Computed values

- hydroxylated (-111) face of monoclinic-phase HfO<sub>2</sub> bearing 2.3 terminal and 2.3 bridging OH groups per square nanometer, surface O atom (bonded to 3 Hf, and to Hf of the adsorbate; 1.5 Å below the adsorbate-free surface's top heavy atom) beside the adsorbed product of the step O-H* + O-Hf(NEt2)3* → (O)2Hf(NEt2)2* + HNEt2 (earlier: Hf(NEt2)4 binds at O-H and loses NEt2 as HNEt2), coverage = 0.76/nm2: r2SCAN ΔSCF on r2SCAN+rVV10 geometries (remark: its lab check passed, but had no case like this; the product may have lower forms) E<sub>B</sub>(O 1s) (adsorbate-free surface E<sub>vac</sub> = 0, calibrated to one experimental line) 535.37 eV, O 1s CLS relative to the substrate component 0.16 eV, O 1s XPS shift due to initial-state effects, measured from the substrate's own peak 0.15 eV, O 1s XPS shift due to final-state effects, measured from the substrate's own peak 0.01 eV
- pair of neutral H and Pt atoms in vacuum, lowest-energy state found, zero impact parameter, as a function of c.m. collision energy: scalar-relativistic r2SCAN (remark: not checked against measurements) distance of closest approach at 300 eV 0.3744 angstrom, distance of closest approach at 1000 eV 0.2251 angstrom, distance of closest approach at 3000 eV 0.1313 angstrom
- gas-phase dissociative ionization e⁻ + RhMe3 → RhMe2 + CH3⁺ + 2 e⁻: r2SCAN-D4//ωB97X-D3(BJ) (remark: not checked against measurements) thermochemical reaction threshold ΔE(0 K) 12.60 eV
- amorphous In2O3, O atom (bonded to 4 In; 3.80 Å from the defect) at interstitial H (charge +1; as a hydroxyl; nearest metals In at 2.6 Å, In at 2.8 Å, In at 2.9 Å, In at 3.2 Å and In at 3.3 Å): LAK on r2SCAN geometries (remark: such values missed their lab check; a learned potential made the glass) ¹⁷O quadrupolar coupling constant C_Q -3.14 MHz
- gas-phase electron–PO(OH) collision process yielding the P(OH)⁺ fragment ion, a neutral O atom and 2 free electrons: r2SCAN-D4//ωB97X-D3(BJ) (remark: not checked against measurements) thermochemical reaction threshold ΔE(0 K) 15.56 eV
- organosilicate glass (SiCOH) with one methyl group to each Si (modelled as Si22C22O33H66), one HCl molecule, at one cell's bottleneck, centred 1.46 Å from the nearest atom of the undisturbed glass, closest contact H to H 2.29 Å: transition-state theory on r2SCAN+rVV10 (remark: not checked against measurements; the glass is a bond-switching model; may hold only below about 10^5 Pa; the top is approximate, as no saddle converged; uncertain by an order of magnitude or more; a real film may be far more permeable) log10 P at 25 °C for that cell (dilute-gas permeability P in mol/(m·s·Pa)) -15.9
- the reaction Mo(PF3)6(g) + 9 H2(g) + 6 NH3(g) → Mo(s) + 3 N2(g) + 6 PH3(g) + 18 HF(g): rev-vdW-DF2 (remark: this method missed its lab check, putting depositions too far uphill) reaction energy (electronic) 16.52 eV, Gibbs reaction energy at 200 °C, all gases at 1 bar each 7.03 eV, Gibbs reaction energy at 300 °C, all gases at 1 bar each 5.21 eV, Gibbs reaction energy at 400 °C, all gases at 1 bar each 3.40 eV
- [In(C<sub>6</sub>H<sub>4</sub>N<sub>3</sub>)(H<sub>2</sub>O)<sub>5</sub>]2+ (solvent: water), octahedral, singlet, ligand bound by 1 ring N; ligand, in any protonation state: benzotriazole: B3LYP-D4/C-PCM with 12 explicit outer waters In–N(ligand ring) bond length (mean) 2.181 angstrom, mean In–O(aqua) distance 2.219 angstrom, number of H-bonds donated by the solute to the outer waters 10, no. of H-bonds accepted from outer H₂O 5